First-principles data

When the band of the bend of OH bonded to Si (mixed with the Si-O stretch of OH bonded to Si; motion of the slab's own bonds; 3 modes per cell) at the reacting site after the step O-H* + HfI4 → O-HfI3* + HI on α-cristobalite SiO2(101) with 4.9 single silanols per nm² (1.6 nm² cell) is calculated with HSE06-D3(BJ) (remark: such values missed their lab check in r2SCAN+rVV10; the product may have lower forms; less sure, as it couples to atoms that were held), the ω_harm (intensity-weighted mean) is 876 1/cm.